{"compound": "monoclinic BaSrAs4F16", "space_group": "C2/m", "method": "r2SCAN+D3(BJ)", "remark": "doubtful: the cell and its end members may not have kept one structure", "formation energy referenced to the C2/m phases of BaAs2F8 and SrAs2F8 [meV atom⁻¹]": 8.635}